Simulation summary

compound	space group	case	method	remark	average outward displacement of the defect's nearest neighbors [Å]	maximum host-atom displacement [Å]
scandium vanadium aluminum oxide (ScV2AlO6)	R3	neutral scandium on the aluminum site (Sc_Al), 40-atom cell	r2SCAN	-	0.130	0.201
titanium palladium silicide (Ti2PdSi2)	P4/mbm	neutral titanium vacancy defect (Vac_Ti), 30-atom cell	r2SCAN	-	-0.024	0.159
V-Ni-Ga compound VNiGa	P63/mmc	neutral gallium on the nickel site (Ga_Ni), 36-atom cell	r2SCAN	-	0.049	0.133
SnSiGe2	Pmc21	neutral Si-on-Ge antisite (site 2 of 2), 32-atom cell	r2SCAN	-	-0.035	0.036
FeRh4AuGa2	P4/mmm	neutral Ga vacancy (next to 4 Au and 8 Rh), 32-atom cell	PBEsol	-	-0.032	0.197
Ru-Ir-Cu-Al compound Ru3IrCu2Al6	P4/mmm	neutral aluminum vacancy defect (Vac_Al) (next to 6 Al and 8 Ru), 48-atom cell	r2SCAN	-	-0.032	0.071
potassium cadmium lead oxide (K2CdPbO4)	P2/m	neutral potassium vacancy defect (Vac_K) (site 2 of 2), 32-atom cell	r2SCAN	-	0.060	0.142
tantalum niobium vanadium nitride (TaNb3VN5)	P3m1	neutral niobium vacancy defect (Va_Nb) (site 3 of 3), 40-atom cell	r2SCAN	-	0.068	0.162
lanthanum aluminum oxide (La6Al2O)	Fm-3m	neutral aluminum vacancy defect (Vac_Al), 36-atom cell	r2SCAN	-	0.102	0.104
Sn2Si6C7Ge	Cm	neutral Si vacancy (site 6 of 6), 32-atom cell	r2SCAN	doubtful: the cell, or its vacuum, may be too small for this result	0.451	0.847
Fe-Pt-Ni compound Fe2Pt4Ni5	C2/m	neutral nickel vacancy defect (Vac_Ni) (next to 3 Fe, 5 Ni and 4 Pt), 33-atom cell	PBEsol	-	-0.021	0.104
silver gold vanadium sulfide (Ag2AuVS4)	I-42m	neutral vanadium vacancy defect (Va_V), 32-atom cell	r2SCAN	-	-0.222	0.697
Au-In-Sn compound Au6In2Sn	C2/m	neutral indium vacancy defect (Vac_In), 27-atom cell	PBEsol	-	-0.242	0.567
Ni6BSn2	Fm-3m	neutral nickel vacancy defect (Vac_Ni), 36-atom cell	r2SCAN	-	-0.106	0.106
Mg3Zn5O8	R3m	neutral O vacancy (site 3 of 8), 48-atom cell	r2SCAN	-	0.015	0.026
sodium barium tantalum oxide (NaBaTa2O6)	Cmmm	neutral oxygen vacancy defect (Vac_O) (site 2 of 2), 30-atom cell	r2SCAN	-	-0.012	0.132
Pb5S3SeTe	Imm2	neutral sulfur vacancy defect (Vac_S) (site 3 of 3), 30-atom cell	r2SCAN	-	-0.037	0.123
Sc4Sn3	I-43d	neutral Sn vacancy, 28-atom cell	r2SCAN	-	0.031	0.113
Ta-Al compound Ta8Al	I4/mmm	neutral tantalum vacancy defect (Vac_Ta) (next to 2 Al and 12 Ta), 27-atom cell	r2SCAN	-	-0.025	0.172
MnP-type NiSi	Pnma	neutral Si vacancy, 32-atom cell	r2SCAN	-	0.007	0.109
Fe6Co3PtNi2	Imm2	neutral Pt-on-Co antisite (site 3 of 3), 36-atom cell	PBEsol	-	0.056	0.089
Ti5Ge2Si	Fmmm	neutral Ge vacancy, 32-atom cell	r2SCAN	-	-0.004	0.116
LaScPd2	P4/mmm	neutral La-on-Pd antisite, 32-atom cell	r2SCAN	-	0.067	0.221
Fe-Ir-Rh-Pd compound FeIrRhPd	P4mm	neutral iridium on the rhodium site (Ir_Rh), 32-atom cell	r2SCAN	doubtful	-0.003	0.011
MgHgI2	P63/mmc	neutral I vacancy, 32-atom cell	HSE06	-	-0.060	0.403
MnAuCu6	P-6m2	neutral Mn-on-Cu antisite (site 1 of 2), 24-atom cell	r2SCAN	not the ground state	0.023	0.084
In2GaAs3	P21	neutral Ga-on-In antisite (site 2 of 2), 24-atom cell	r2SCAN	-	-0.129	0.144
Zr3Hf4C2N5	P1	neutral hafnium on the zirconium site (Hf_Zr) (site 2 of 3), 42-atom cell	r2SCAN	-	-0.024	0.029
indium gallium aluminum arsenide (In3Ga2Al3As8)	Cm	neutral aluminum vacancy defect (Vac_Al) (site 3 of 3), 48-atom cell	r2SCAN	-	-0.558	2.094
Mn-Rh-Cu compound Mn2Rh9Cu	P4/mmm	neutral rhodium vacancy defect (Vac_Rh) (site 1 of 4), 48-atom cell	r2SCAN	-	-0.036	0.042
calcium chromium boride (CaCr2B6)	Immm	neutral calcium on the chromium site (Ca_Cr), 27-atom cell	r2SCAN	-	0.122	0.605
ordered NbAs0.125P0.875	P1	neutral niobium vacancy defect (Vac_Nb) (site 1 of 5), 32-atom cell	r2SCAN	-	-0.009	0.139